Computed values

| formula | case | method | remark | result |
|---|---|---|---|---|
| amorphous HfO2 with 6.7 OH/nm² | reaction O-H* + Hf(MeCp)2Me(OMe) → O-Hf(MeCp)2(OMe)* + CH4 (Hf(MeCp)2Me(OMe) = methoxo(methyl)bis(methylcyclopentadienyl)hafnium) at a full inhibitor layer of (dimethylamino)trimethylsilane (bound by SiMe3(NMe2) + H* → SiC3H9* + C2H7N; 2.5 per nm²), less one molecule per cell,, 1.19 nm² surface unit cell, gas-phase pressure of 10 Pa | transition-state theory on r²SCAN+rVV10 | not checked against measurements; a spectator ligand has slipped on or left its metal; an unconfirmed saddle; one patch of a glass that a learned potential made; the separated products may be too high; with estimated vibrations | base-10 logarithm of the per-site net rate in s⁻¹ at 150 °C, assuming no competing reactions -9.0; base-10 logarithm of the per-site net rate in s⁻¹ at 250 °C, assuming no competing reactions -8.1; base-10 logarithm of the per-site net rate in s⁻¹ at 350 °C, assuming no competing reactions -7.5 |
| methylated amorphous SiO2 (a model of SiOCH), with 2.8 Si-CH3 and 1.4 OH per nm² | reaction [C5H9N2]* + RuO4 → [C5H9N2]O2RuO2* at a full inhibitor layer of 1,3-dimethylimidazol-2-ylidene (bound by IMe + H* → C5H9N2*; 0.7 per nm²), 1.45 nm² cell, gas at 10 Pa | transition-state theory on optB88-vdW//r²SCAN+rVV10 | not checked against measurements; a product has no bond to the surface, and might desorb; an unconfirmed saddle; one patch of a glass that a learned potential made; the product can fall back, so it assumes a further step that takes 1 s; the slab may have a lower form; with estimated vibrations | base-10 logarithm of the per-site net rate in s⁻¹ at 150 °C, assuming no competing reactions -4.8; base-10 logarithm of the per-site net rate in s⁻¹ at 250 °C, assuming no competing reactions -6.3; base-10 logarithm of the per-site net rate in s⁻¹ at 350 °C, assuming no competing reactions -7.4 |
| Si(100)-(2×1) with H-Si-Si-H surface dimers (one H per dimer atom) | reaction Si-H* + SiH3(NSi2H6) → Si-SiH3* + disilazane, 1.18 nm² surface unit cell, gas-phase pressure of 10 Pa | transition-state theory on optB88-vdW//r²SCAN+rVV10 | r2SCAN+rVV10 missed its lab check on sticking probabilities | base-10 logarithm of the per-site net rate in s⁻¹ at 150 °C, assuming no competing reactions -15.3; base-10 logarithm of the per-site net rate in s⁻¹ at 250 °C, assuming no competing reactions -12.6; base-10 logarithm of the per-site net rate in s⁻¹ at 350 °C, assuming no competing reactions -10.7; base-10 logarithm of the per-site net rate in s⁻¹ at 450 °C, assuming no competing reactions -9.3 |
| amorphous Si3N4 with 4.3 NH2 and 4.3 NH per nm² | reaction Mo(CO)6 → Mo(CO)5* + CO at a full inhibitor layer of methanesulfonic acid (bound by MeSO3H + NH2* → CH3SO3* + NH3; 3.4 per nm²), less one molecule per cell,, 1.16 nm² cell, gas at 10 Pa | transition-state theory on rev-vdW-DF2//r²SCAN+rVV10 | not checked against measurements; its edge-sharing tetrahedra may be unusually reactive; one patch of a glass that a learned potential made; the slab has a lower form; with estimated vibrations | base-10 logarithm of the per-site net rate in s⁻¹ at 150 °C, assuming no competing reactions -13.3; base-10 logarithm of the per-site net rate in s⁻¹ at 250 °C, assuming no competing reactions -10.8; base-10 logarithm of the per-site net rate in s⁻¹ at 350 °C, assuming no competing reactions -9.2 |
| clean Ru(0001) | reaction Hf(NMe2)4 → Hf(NMe2)3* + NMe2* (Hf(NMe2)4 = tetrakis(dimethylamido)hafnium) at a full inhibitor layer of hexamethyldisilazane (bound by SiMe3(NHSiMe3) → Si2C6H18N* + ½ H2; 1.9 per nm²), 1.57 nm² surface unit cell, gas-phase pressure of 10 Pa | transition-state theory on rev-vdW-DF2//r²SCAN+rVV10 | not checked against measurements; an unconfirmed saddle; the inhibitors move aside, over an unknown barrier; the product can fall back, so it assumes a further step that takes 1 s; with estimated vibrations | base-10 logarithm of the per-site net rate in s⁻¹ at 150 °C, assuming no competing reactions -22.3; base-10 logarithm of the per-site net rate in s⁻¹ at 250 °C, assuming no competing reactions -21.9; base-10 logarithm of the per-site net rate in s⁻¹ at 350 °C, assuming no competing reactions -21.6 |
| amorphous Al2O3 with 7.2 OH/nm² | reaction [C2H5O]* + MoO2Cl2 → Cl* + [C2H5O]MoO2Cl at a full inhibitor layer of ethanol (bound by EtOH + OH* → C2H5O* + H2O; 5.4 per nm²), less one molecule per cell,, 1.11 nm² surface unit cell, gas-phase pressure of 10 Pa | transition-state theory on r²SCAN+rVV10 | not checked against measurements; one patch of a glass that a learned potential made; the slab has a lower form; with estimated vibrations | base-10 logarithm of the per-site net rate in s⁻¹ at 250 °C, assuming no competing reactions 2.9; base-10 logarithm of the per-site net rate in s⁻¹ at 400 °C, assuming no competing reactions 2.1; base-10 logarithm of the per-site net rate in s⁻¹ at 550 °C, assuming no competing reactions 1.5 |
| clean W(110) | reaction HfCl4 → HfCl3* + Cl* at a full inhibitor layer of 1,2,4-triazole (bound by triazole → C2H3N3*; 2.7 per nm²), less one molecule per cell,, 1.48 nm² surface unit cell, gas-phase pressure of 10 Pa | transition-state theory on rev-vdW-DF2//r²SCAN+rVV10 | not checked against measurements; an unconfirmed saddle; the product can fall back, so it assumes a further step that takes 1 s; with estimated vibrations | base-10 logarithm of the per-site net rate in s⁻¹ at 150 °C, assuming no competing reactions -1.7; base-10 logarithm of the per-site net rate in s⁻¹ at 250 °C, assuming no competing reactions -1.3; base-10 logarithm of the per-site net rate in s⁻¹ at 350 °C, assuming no competing reactions -1.0 |
| clean TiN(100) surface | reaction Ru(PhEt)(Et-chd) → Ru(PhEt)* + Et-chd* (Ru(PhEt)(Et-chd) = (1-ethyl-1,4-cyclohexadiene)(ethylbenzene)ruthenium) at a full inhibitor layer of butanal (bound by butanal → C4H7O* + ½ H2; 5.6 per nm²), less one molecule per cell,, 1.78 nm² surface unit cell, gas-phase pressure of 10 Pa | transition-state theory on r²SCAN+rVV10 | not checked against measurements; a structure isn't fully relaxed; from a constrained structure, not a true saddle; the final products' energy is unknown; with estimated vibrations | base-10 logarithm of the per-site net rate in s⁻¹ at 150 °C, assuming no competing reactions -52.5; base-10 logarithm of the per-site net rate in s⁻¹ at 250 °C, assuming no competing reactions -42.7; base-10 logarithm of the per-site net rate in s⁻¹ at 350 °C, assuming no competing reactions -36.0 |
| bare Cu(111) | reaction HfCl4 → HfCl3* + Cl* at a full inhibitor layer of ethanol (bound by EtOH → C2H5O* + ½ H2; 4.7 per nm²), less one molecule per cell,, 1.48 nm² cell, gas at 10 Pa | transition-state theory on rev-vdW-DF2//r²SCAN+rVV10 | not checked against measurements; includes a rearrangement of the surface; the inhibitors move aside, over an unknown barrier; the product can fall back, so it assumes a further step that takes 1 s; with estimated vibrations | base-10 logarithm of the per-site net rate in s⁻¹ at 150 °C, assuming no competing reactions -3.6; base-10 logarithm of the per-site net rate in s⁻¹ at 250 °C, assuming no competing reactions -2.7; base-10 logarithm of the per-site net rate in s⁻¹ at 350 °C, assuming no competing reactions -2.1 |